hydroxyl-covered β-Ga2O3(010) (terminal OH: 5.8/nm², bridging OH: 5.8/nm²) after an uptake of 5.8 HF/nm², cell area 1.37 nm²; r²SCAN+rVV10 (remark: the starting surface has a lower form); Q_Bader (mean, before modification) of surface Ga that ends up bonded to 2 added F 2.00 e; mean net atomic charge (Bader) after modification, surface Ga with 2 added F neighbors 2.10 e; average initial length of the Ga–O back bonds left unbroken by the modification, for surface Ga atoms that bond to 2 added F 1.939 Å; average backbond length to O after the modification for surface Ga bound to 2 of the added F (intact backbonds only) 1.969 Å
initially bare Si0.5Ge0.5(100), with buckled dimers (p(2×2)), after adsorbing 6.5 Cl per nm², 1.23 nm² cell; r²SCAN+rVV10 (remark: one random arrangement of the alloy); Q_Bader (mean, before modification) of surface Si that ends up bonded to 1 added Cl 0.03 e; mean net atomic charge (Bader) after modification, surface Si with 1 added Cl neighbors 0.94 e; ⟨d⟩ before modification (intact back bonds to Ge and Si, surface Si receiving 1 added Cl) 2.382 Å; mean back-bond length after the modification step for surface silicon bearing 1 added Cl (intact bonds to germanium and silicon only) 2.402 Å
initially bare Ag(111), after adsorbing 6.9 S per nm², 0.86 nm² cell; r²SCAN+rVV10 (remark: a rebuilt layer, which a real surface needn't reach); mean Bader charge on the unmodified surface, lifted Ag bonded to 2 added S -0.02 e; mean net Bader charge after modification, lifted surface Ag atoms bonded to 2 added S atoms 0.35 e; mean Ag–Ag back-bond length before modification (intact bonds, lifted surface Ag bonded to 2 added S) 2.883 Å; avg. d(Ag–Ag) of intact backbonds after modification (lifted surface Ag bound to 2 added S) 3.027 Å
diamond(100)-(2×1), with one H on each dimer atom, after replacing 1.0 H per nm² by F, cell area 1.01 nm²; r²SCAN+rVV10; Q_Bader (mean, before modification) of surface C that ends up bonded to 1 added F 0.01 e; mean net atomic charge (Bader) after modification, surface C with 1 added F neighbors 0.53 e; d_bb(C–C), mean over intact back bonds, before modification, surface C bonded to 1 added F 1.566 Å; mean bond distance from surface C carrying 1 added F to its back-bonded C neighbours, intact bonds, after modification 1.558 Å
GaN(10-10), with one NH2 on each top Ga and one H on each top N, after adsorbing 6.1 HCl per nm², 0.99 nm² cell; r²SCAN+rVV10; mean Bader charge on the unmodified surface, lifted N bonded to 1 added H -1.31 e; mean net Bader charge after modification, lifted surface N atoms bonded to 1 added H atoms -1.14 e
initially bare α-MoO3(010), after adsorbing 10.8 HCl per nm², 1.29 nm² cell; r²SCAN+rVV10 (remark: a rebuilt layer, which a real surface needn't reach; the slab may be too thin); mean Bader charge on the unmodified surface, lifted Mo bonded to 3 added Cl 2.80 e; mean net Bader charge after modification, lifted surface Mo atoms bonded to 3 added Cl atoms 2.57 e; mean intact Mo–O back-bond length prior to modification for a raised surface Mo atom that binds 3 added Cl 2.036 Å; average post-modification Mo–O bond distance over the unbroken backbonds of lifted surface Mo coordinated to 3 added Cl 1.967 Å
initially bare Si(111), with adatoms and rest atoms (2×2), after adsorbing 11.7 I per nm², 1.53 nm² cell; r²SCAN+rVV10 (remark: a rebuilt layer, which a real surface needn't reach); Q_Bader (mean, before modification) of surface Si that ends up bonded to 1 added I 0.03 e; mean net atomic charge (Bader) after modification, surface Si with 1 added I neighbors 0.28 e; d_bb(Si–Si), mean over intact back bonds, before modification, surface Si bonded to 1 added I 2.384 Å; mean bond distance from surface Si carrying 1 added I to its back-bonded Si neighbours, intact bonds, after modification 2.390 Å
α-quartz SiO2(10-10) with 7.6 vicinal silanols per nm², after replacing 7.6 OH per nm² by Cl, cell area 1.31 nm²; r²SCAN+rVV10; Q_Bader (mean, before modification) of surface Si that ends up bonded to 1 added Cl 3.36 e; mean net atomic charge (Bader) after modification, surface Si with 1 added Cl neighbors 3.29 e; average initial length of the Si–O back bonds left unbroken by the modification, for surface Si atoms that bond to 1 added Cl 1.616 Å; average backbond length to O after the modification for surface Si bound to 1 of the added Cl (intact backbonds only) 1.615 Å
Cl-covered Co(0001) at a coverage of 14.3 Cl atoms/nm², starting from the clean surface, cell area 0.63 nm²; r²SCAN+rVV10 (remark: a rebuilt layer, which a real surface needn't reach); mean Bader charge on the unmodified surface, lifted Co bonded to 4 added Cl -0.02 e; mean net Bader charge after modification, lifted surface Co atoms bonded to 4 added Cl atoms 1.22 e
F-covered Au(111) at a coverage of 1.1 F atoms/nm², starting from the clean surface, cell area 0.87 nm²; r²SCAN+rVV10; Q_Bader (mean, before modification) of surface Au that ends up bonded to 1 added F -0.03 e; mean net atomic charge (Bader) after modification, surface Au with 1 added F neighbors 0.13 e; d_bb(Au–Au), mean over intact back bonds, before modification, surface Au bonded to 1 added F 2.907 Å; mean bond distance from surface Au carrying 1 added F to its back-bonded Au neighbours, intact bonds, after modification 2.950 Å